DFT results

1. CsCl-type TiZn, In_Ti, site fraction 1/16: PBE substitution energy 1.01 eV